gas-phase silylation reaction SiH2Cl2 + Si2H6 → SiH3SiHCl2 + SiH4 by transition-state theory with Eckart tunneling on ωB97M-V//ωB97X-D3(BJ) (remark: not checked against measurements) => log10 of the rate constant in cm³ molecule⁻¹ s⁻¹ (100 °C, high-pressure limit) -50.1, log10 of the rate constant in cm³ molecule⁻¹ s⁻¹ (200 °C, high-pressure limit) -42.5, log10 of the rate constant in cm³ molecule⁻¹ s⁻¹ (300 °C, high-pressure limit) -37.6, log10 of the rate constant in cm³ molecule⁻¹ s⁻¹ (400 °C, high-pressure limit) -34.1
gas-phase oxidative-addition pathway from RhCl(CO) + CH3OH to RhH(CH3O)Cl(CO) by transition-state theory with Eckart tunneling on CCSD(T)//ωB97X-D3(BJ) (remark: the same calculation in ωB97M-V missed its lab check on rates; needs a change of spin, so may be far slower; may be far slower at low pressure; its basis overbinds saddles with such heavy atoms, so the barrier is probably too low) => log10 of the rate constant in cm³ molecule⁻¹ s⁻¹ (100 °C, singlet path, high-pressure limit) -15.9, log10 of the rate constant in cm³ molecule⁻¹ s⁻¹ (200 °C, singlet path, high-pressure limit) -15.5, log10 of the rate constant in cm³ molecule⁻¹ s⁻¹ (300 °C, singlet path, high-pressure limit) -15.2, log10 of the rate constant in cm³ molecule⁻¹ s⁻¹ (400 °C, singlet path, high-pressure limit) -15.0